According to DD-r2SCAN, interstitial Zn in zinc-blende SiGe (F-43m) (an ordered alloy, net spin 0 μB at charge +2 and 1 μB at charge +1) has a trap level Et − Ev (+2/+1) of 0.08 eV and a trap depth Ec − Et (+2/+1) of 1.01 eV.

According to DFT-HSE06, wurtzite-structure Al₀.₆₇Sc₀.₃₃N with 8.33% of its cation sites occupied by Y (fully relaxed Al₂₈Sc₁₆Y₄N₄₈ supercell, one special quasi-random structure) (remark: the same calculation in r2SCAN+rVV10 missed its lab check) has a thickness-extensional coupling factor squared, k_t² of 22.6 %.

At the DFT-PBEsol level, TiO₂ (anatase, 8 f.u.) with Ti partially replaced by 2 In and 1 W (stress-free P1 structure, lowest-energy arrangement identified, parent anatase axes, a ≤ b) (remark: the same calculation in PBEsol on the r2SCAN+rVV10 structure missed its lab check) shows an a-axis high-frequency permittivity ε∞ of 5.82, a clamped-ion permittivity along the b axis of 5.65 and a high-frequency relative permittivity parallel to the c axis of 5.48.

According to rev-vdW-DF2, the reaction CH3NH* → CH3* + NH* on W(110) (remark: not checked against measurements) has a reaction energy with each species adsorbed separately of -1.40 eV.

At the r2SCAN+rVV10 level, PH3 adsorbed on Si(100)-(2×1), with one NH2 and one H on each dimer, and every NH2 on the same side of the row (coverage 0.85 per nm², intact) shows a surface preparation energy (distortion to the adsorption geometry) of 0.01 eV, a molecular deformation energy on adsorption of 0.00 eV, an interaction energy of the deformed adsorbate and surface of -0.22 eV, an Ec^nl contribution to E_ads of -0.12 eV, a zero-point vibrational energy difference upon adsorption of 0.03 eV and a highest normal-mode wavenumber of the adsorbate in the harmonic approximation of 2420 1/cm.

At the DFT-r2SCAN level, the (Hᵢ–Hᵢ) defect complex in β-Si₃N₄ (P6₃/m) (charge 0, C3h symmetry, atom: the other of the defect's two H, with 1 H as neighbours) shows a single-atom spring constant k_max along the stiffest direction with all other atoms clamped of 37.0 eV/Å², an on-site force constant along the intermediate principal axis (all other atoms fixed) of 1.24 eV/Å², an on-site IFC (softest axis, other atoms fixed) of 1.22 eV/Å² and a harmonic ZPE(H) − ZPE(D) of 59 meV.

According to transition-state theory on HSE06-D3(BJ)//r2SCAN+rVV10, the reaction O-H* + HfCpCl3 → O-HfCl3* + CpH (HfCpCl3 = trichloro(cyclopentadienyl)hafnium) on amorphous MoO3 with 4.1 OH per nm² (a model of molybdenum's native oxide) (1.46 nm² cell, gas at 10 Pa) (remark: r2SCAN+rVV10 missed its lab check on sticking probabilities; one patch of a glass that a learned potential made; with estimated vibrations) has a base-10 logarithm of the unimolecular rate constant from the adsorbed state in s⁻¹ at 250 °C of -0.1.

At the r2SCAN-D4//ωB97X-D3(BJ) level, electron-impact ion-pair formation from gas-phase SnCl₄(OH₂) producing SnCl₄⁻ and H₂O⁺ (remark: not checked against measurements) shows a 0 K thermochemical limit for the reaction of 10.07 eV.

At the DFT-r2SCAN level, defect complex of an oxygen vacancy and an added fluorine atom near the a-SiO₂/a-InGaZnO₄ heterointerface (model 2) (a-InGaZnO₄ side of interface 2, d = 0.5 Å) (remark: one site in one model; the defect moves or rebonds away from this site; a lower structure may be missing; not checked against measurements) shows a F binding energy relative to interstitial F 5.4 Å into a-SiO₂, positive if bound, EF at the VBM of a-InGaZnO₄ of 1.70 eV, a fluorine binding energy with respect to interstitial F 5.4 Å into amorphous SiO₂ (positive = bound), Fermi level in the middle of the amorphous InGaZnO₄ band gap of 2.46 eV and an Eb(F) referenced to F interstitial 5.4 Å inside a-SiO₂, bound > 0, EF = EC of a-InGaZnO₄ of 2.90 eV.

According to r2SCAN+rVV10//rev-vdW-DF2, the reaction Ir(EtCp)(cod)* → Ir(cyclo[C(CHCH3)CHCHCHCH])(cod)* + H* on Ir(111) precovered with 0.6 (EtCp) per nm² (1.61 nm² cell, cod: 1,5-cyclooctadiene) (remark: the same calculation in rev-vdW-DF2 missed its lab check on clean surfaces' barriers; any barrier to entering the layer is left out) has a TS energy vs. gas-phase reactant of -0.89 eV.

At the ωB97X-D3(BJ) level, gaseous ZnCl2(NMe3)⁺ (doublet, in loosely held pieces, cation of: dichloro(trimethylamine)zinc) shows a zero-point vibrational energy (ZPVE) of 3.332 eV.

At the rev-vdW-DF2//r2SCAN+rVV10 level, the reaction H(g) + H* → H2(g) (abstraction by a radical) at a surface Al atom on AlN (0001) face covered with adsorbed hydrogen (H-covered to 0.75 monolayer, 1.00 nm² periodic surface cell) (remark: r2SCAN+rVV10 missed its lab check on barriers; no saddle was found) shows an overall kinetic barrier for reaction and desorption (largest cumulative climb between any state and a later one) of 0.34 eV.